Calculated properties

Sc-substituted Pbca HfO2 (antipolar orthorhombic), Sc/(all cations) = 6.25%, compensating O vacancy site fraction = 1.56%, film constrained in plane to the (111) net of the polar phase, biaxially strained by -2%, own lowest-energy orientation, alloy modeled by one Hf30Sc2O63 SQS
functional: r2SCAN+rVV10
mean Bader charge on Sc atoms: 2.11 e
mean Bader charge on Hf atoms: 2.72 e
mean Bader charge on O atoms: -1.36 e